According to r²SCAN, Hf substituting for Zr (site 3 of 3) in Zr5Ru6Al (space group C2/m) (1 in 10) has a lattice constant a of 7.885 Å, a lattice constant b of 13.64 Å, a lattice constant c of 4.543 Å, a mean distance from the doped site to its 8 nearest neighbours of 2.783 Å and a change in volume per atom of -0.222 %.
At the r²SCAN level, Ag substituting for Si in ThSi2-type YSi2 (space group I41/amd) (1 in 20) shows a lattice constant a of 4.020 Å, a lattice constant c of 14.32 Å, a mean distance from the doped site to its 3 nearest neighbours of 2.400 Å and a change in volume per atom of 0.632 %.